Calculated properties

## Si3N4 (amorphous, surface F: 4.3 nm⁻², surface NH: 4.3 nm⁻²), etch step (*N)3SiF + HF(g) + HF(g) → (*N)2SiF2 + *NH + HF(g) (HF breaking the Si-N back bond, with a second HF as the proton's relay), Si site with initial bond lengths Si-F 1.58 Å and Si-N 1.73, 1.77, 1.80 Å, breaking the 1.80 Å bond, 1.16 nm² cell
RPBE//r2SCAN+rVV10 results
remark: r2SCAN+rVV10 missed its lab check on barriers; a lower path may exist; its edge-sharing tetrahedra may be unusually reactive; one patch of a glass that a learned potential made; one site of one small amorphous model; the surface is metastable, as it has a lower form
activation barrier (from the adsorbed state): 1.74 eV
transition-state energy (relative to the separated reactants): 1.17 eV
reverse barrier (from the adsorbed products): 2.99 eV

## low-cristobalite SiO2(101) carrying 4.9 single (Q³) SiOH groups per 100 Å², reaction O-SiH(NMe2)2* + MeOH → O-SiH(NMe2)(OMe)* + HNMe2 (co-reactant's ligand exchange; following O-H* + SiH(NMe2)3 → O-SiH(NMe2)2* + HNMe2; the grafted Si is bonded to one O of the surface), A_cell = 1.63 nm²
r2SCAN+rVV10 results
remark: this method missed its lab check on barriers
activation barrier (from the adsorbed state): 0.80 eV
transition-state energy (relative to the separated reactants): 0.00 eV
reverse barrier (from the adsorbed products): 0.85 eV

## Ge(100) (2×1) surface with two H per dimer, one on each dimer atom, reaction Ge-H* + Si2Cl6 → Ge-Si(SiCl3)Cl2* + HCl (ligand exchange on a hydrogen-ended surface; SiCl3 = trichlorosilyl), in-plane supercell area 1.28 nm²
RPBE//r2SCAN+rVV10 results
remark: not checked against measurements
activation barrier (from the adsorbed state): 1.80 eV
transition-state energy (relative to the separated reactants): 2.44 eV
reverse barrier (from the adsorbed products): 1.00 eV
overall barrier (largest rise from any state to a later one, desorption included): 2.44 eV

## N-adatom 2×2 surface of AlN(0001), covered with H, reaction Ga(C2H5)3(g) + H* → Ga(C2H5)2* + C2H6(g) (exchange with a surface group; the molecule's C atom bonds to the surface group's H atom, and the rest of the molecule stays on the surface) at a surface N adatom, in-plane supercell area 1.00 nm²
ωB97M-V//r2SCAN+rVV10 results
remark: not checked against measurements; a higher saddle may lie on the way; a lower path may exist; the saddle covers only a later part of the step
activation barrier (from the start of the path): 1.56 eV
transition-state energy (relative to the separated reactants): -0.84 eV

## non-crystalline GeS2, reaction Ge-S + H2S → Ge-SH + H-S of one molecule with one Ge-S bond, at the bond with the most stable TS found
rev-vdW-DF2 on r2SCAN+rVV10 geometries results
remark: barely checked against measurements; a learned potential made the glass; probably about 0.2 eV too low, to judge by coupled cluster on molecules; the attacked bond doesn't fully break
activation barrier (from the molecule's lowest state beside the bond): 0.78 eV

## Si(110) with a single hydrogen atom chemisorbed on each first-layer silicon atom, etch step (*Si)(*SiH)2SiI + HI(g) → (*SiH)2SiI2 + *SiH (HI breaking the Si-Si back bond), A_cell = 1.25 nm²
HSE06-D3(BJ)//r2SCAN+rVV10 results
remark: r2SCAN+rVV10 missed its lab check on barriers
activation barrier (from the adsorbed state): 2.51 eV
transition-state energy (relative to the separated reactants): 2.24 eV
reverse barrier: 2.57 eV
overall barrier (largest rise from any state to a later one): 2.51 eV

## MgF2(110) slab, ligand transfer F* + SiCl(CH3)3 → Cl* + SiF(CH3)3, which hands Cl to a top Mg atom (originally bonded to 5 F), 1.58 nm² slab cell
rev-vdW-DF2//r2SCAN+rVV10 results
remark: r2SCAN+rVV10 missed its lab check on barriers
activation barrier (from the adsorbed state): 0.90 eV
transition-state energy (relative to the separated reactants): 0.05 eV
reverse barrier (from the adsorbed products): 0.50 eV

## adsorbate-free GaSb(110), reaction AsH3(g) → AsH2* + H* (dissociative adsorption; AsH2 goes to the Ga atom and H to the Sb atom) at two bonded surface atoms (bare Ga and bare Sb), in-plane supercell area 1.58 nm²
ωB97M-V//r2SCAN+rVV10 results
remark: r2SCAN+rVV10 missed its lab check on barriers
activation barrier (from the adsorbed state): 1.38 eV
transition-state energy (relative to the separated reactants): 0.72 eV
reverse barrier: 0.97 eV

## hydroxylated (001) surface of anatase TiO2, bearing 4.7 terminal OH groups per square nanometre, reaction O-Ti(C5Me5)(OMe)2* + H2O → O-Ti(C5Me5)(OH)(OMe)* + MeOH (co-reactant's ligand exchange; following O-H* + Ti(C5Me5)(OMe)3 → O-Ti(C5Me5)(OMe)2* + MeOH; the grafted Ti is bonded to one O of the surface), in-plane supercell area 1.28 nm²
r2SCAN+rVV10 results
remark: this method missed its lab check on barriers
activation barrier (from the adsorbed state): 0.87 eV
transition-state energy (relative to the separated reactants): -0.03 eV
reverse barrier (from the adsorbed products): 0.25 eV
overall barrier (largest rise from any state to a later one, desorption included): 0.91 eV

## Si0.5Ge0.5(100) terminated by Si(OH)–Ge(H) dimers, on alternate sides of the row, etch step (*GeH)(*Si)2Si(OH) + H2O(g) → (*GeH)(*Si)Si(OH)2 + *SiH (H2O breaking the Si-Si back bond), initial Si coordination: O at 1.66, Si at 2.35, Si at 2.37, Ge at 2.47 Å, lateral cell area 1.22 nm²
r2SCAN+rVV10 results
remark: this method missed its lab check on barriers; one random arrangement of the alloy
activation barrier (from the adsorbed state): 1.65 eV
transition-state energy (relative to the separated reactants): 0.98 eV
reverse barrier: 1.60 eV

## ZnF2(110) + 1 ZnF2 unit, ligand transfer F* + Hhfac → hfac* + HF, which hands hfac to the added Zn atom (originally bonded to 5 F), 1.65 nm² slab cell
ωB97M-V//r2SCAN+rVV10 results
remark: r2SCAN+rVV10 missed its lab check on barriers
activation barrier (from the adsorbed state): 0.66 eV
transition-state energy (relative to the separated reactants): -0.75 eV
reverse barrier (from the adsorbed products): 0.49 eV

## Cl-terminated Si(001)-(2×1) under −1.5% biaxial strain, reaction Sn (second layer) + Si (top layer) → Sn (top layer) + Si (second layer) (direct exchange between the top two layers; the two bonded atoms swap places directly, with no adatom or vacancy to help), in-plane supercell area 2.29 nm²
RPBE//r2SCAN+rVV10 results
remark: not checked against measurements
activation barrier (largest rise from a minimum to a saddle): 2.40 eV
reverse barrier (largest rise from a minimum to a saddle): 2.51 eV

## GaN(0001), with three F for every four top Ga atoms, etch step *GaF + *N + HF(g) + H2O(g) → *GaF-F + *N-H + H2O(g), where F is shared with Ga (HF splitting its H-F bond over GaF and N, with H2O as the proton's relay), at a site where one N atom starts bonded to Ga at 1.95, Ga at 1.97, Ga at 1.98, Ga at 1.99 Å, 1.05 nm² cell
HSE06-D3(BJ)//r2SCAN+rVV10 results
remark: not checked against measurements; a barrierless path may exist; a higher saddle may lie on the way; a lower path may exist; other bonds change too; the barrier may be largely the molecule's release from another site; the polar slab has an unscreened field; the saddle covers only a later part of the step
activation barrier (from the adsorbed state): 2.58 eV
transition-state energy (relative to the separated reactants): -0.57 eV

## bare wurtzite ZnO(10-10), etch step CF3I(g) → CF3 (on 1 O) + I (on 2 Zn) (CF3I breaking its C-I bond), 1.34 nm² cell
HSE06-D3(BJ)//r2SCAN+rVV10 results
remark: not checked against measurements
activation barrier (from the adsorbed state): 1.94 eV
transition-state energy (relative to the separated reactants): 0.98 eV
reverse barrier: 4.13 eV

## 1 ML H on diamond(111), i.e. one H atom per top-layer C atom, etch step (*C)2CH2 → the surface without it + CH2(g) (CH2 leaving; once the site has reacted with 1 H2), A_cell = 0.88 nm²
RPBE//r2SCAN+rVV10 results
remark: r2SCAN+rVV10 missed its lab check on barriers; a spin crossing wasn't calculated; the path was followed in a higher electronic state
activation barrier: 3.71 eV
reverse barrier (from the adsorbed products): 0.49 eV
overall barrier (largest rise from any state to a later one, desorption included): 3.71 eV

## bare InP(110), etch step *InCl2 + Cl2(g) → *InCl2-Cl + Cl (on 1 P), where Cl is shared with In (Cl2 splitting its Cl-Cl bond; once the site has reacted with 2 Cl2), 1.47 nm² cell
r2SCAN+rVV10 results
remark: not checked against measurements; a barrierless path may exist; a higher saddle may lie on the way; a lower path may exist; the reference surface relaxed to a lower form; the saddle covers only a later part of the step
activation barrier (from the start of the path): 0.95 eV
transition-state energy (relative to the separated reactants): -2.58 eV

## bare (110) facet of GaP, etch step (*Br)2(*PH)GaBr → the surface without it + GaBr3(g) (GaBr3 leaving; once the site has reacted with 3 HBr), 1.25 nm² slab cell
r2SCAN+rVV10 results
remark: not checked against measurements; no saddle was found
activation barrier: 1.59 eV

## non-crystalline HfOF2, ligand transfer F* + Sn(acac)2 → acac* + SnF(acac), which hands acac to a top Hf atom (originally bonded to 6 F), 1.39 nm² slab cell
RPBE//r2SCAN+rVV10 results
remark: r2SCAN+rVV10 missed its lab check on barriers; a lower path may exist; one site of one small amorphous model
activation barrier (from the adsorbed state): 0.15 eV
transition-state energy (relative to the separated reactants): 0.41 eV
reverse barrier (from the adsorbed products): 0.57 eV

## adsorbate-free Au(111), reaction Ti(NMe2)4 → Ti(NMe2)3* + NMe2* (dissociative adsorption), in-plane supercell area 1.16 nm²
r2SCAN+rVV10 results
remark: this method missed its lab check on barriers; a lower path may exist
activation barrier (from the adsorbed state): 0.95 eV
transition-state energy (relative to the separated reactants): -0.58 eV
reverse barrier: 0.32 eV
overall barrier (largest rise from any state to a later one): 0.95 eV

## hydroxylated monoclinic HfO2(-111) surface with terminal and bridging OH densities of 2.3 and 2.3 nm⁻², respectively, reaction O-H* + O-Zr(OH)3* → (O)2Zr(OH)2* + H2O (condensation; following O-H* + ZrCl4 → O-ZrCl3* + HCl and then O-ZrCl3* + H2O → O-ZrCl2(OH)* + HCl and then O-ZrCl2(OH)* + H2O → O-ZrCl(OH)2* + HCl and then O-ZrCl(OH)2* + H2O → O-Zr(OH)3* + HCl; the grafted Zr is bonded to two O and one OH of the surface), in-plane supercell area 1.31 nm²
HSE06-D3(BJ)//r2SCAN+rVV10 results
remark: not checked against measurements
activation barrier: 0.93 eV
reverse barrier (from the adsorbed products): 0.09 eV
overall barrier (largest rise from any state to a later one, desorption included): 2.06 eV

## 5-fold site on the ScF3(100) surface, ligand transfer F* + CCl4 → Cl* + CFCl3, which hands Cl to a top Sc atom (originally bonded to 5 F), 1.62 nm² slab cell
rev-vdW-DF2//r2SCAN+rVV10 results
remark: r2SCAN+rVV10 missed its lab check on barriers; the saddle may be that of another motion
activation barrier (from the adsorbed state): 0.76 eV
transition-state energy (relative to the separated reactants): 0.22 eV
reverse barrier (from the adsorbed products): 0.36 eV
overall barrier (largest rise from any state to a later one, desorption included): 0.76 eV

## hydroxylated α-Al2O3 (0001) with a bridging OH density of 15.3 nm⁻², reaction O-H* + GeCl4 → O-GeCl3* + HCl (first ligand exchange), A_cell = 1.37 nm²
RPBE//r2SCAN+rVV10 results
remark: r2SCAN+rVV10 missed its lab check on barriers
activation barrier (largest rise from a minimum to a saddle): 1.07 eV
transition-state energy (relative to the separated reactants): 1.30 eV
overall barrier (largest rise from any state to a later one, desorption included): 1.30 eV

## adsorbate-free InN(11-20), reaction Ga(CH3)3(g) → Ga(CH3)2* + CH3* (dissociative adsorption; Ga(CH3)2 goes to the N atom and CH3 to the In atom) at two bonded surface atoms (bare In and bare N), in-plane supercell area 1.40 nm²
ωB97M-V//r2SCAN+rVV10 results
remark: r2SCAN+rVV10 missed its lab check on barriers; a barrierless path may exist
activation barrier (from the adsorbed state): 0.14 eV
transition-state energy (relative to the separated reactants): -1.90 eV
reverse barrier: 0.42 eV

## adsorbate-free GaAs(110), reaction Ga(C2H5)3(g) → Ga(C2H5)2* + C2H5* (dissociative adsorption; Ga(C2H5)2 goes to the As atom and C2H5 to the Ga atom) at two top atoms that face each other across a trough (bare Ga and bare As), in-plane supercell area 1.35 nm²
r2SCAN+rVV10 results
remark: this method missed its lab check on barriers
activation barrier (from the adsorbed state): 0.02 eV
transition-state energy (relative to the separated reactants): -1.32 eV
reverse barrier: 0.20 eV
overall barrier (largest rise from any state to a later one): 0.02 eV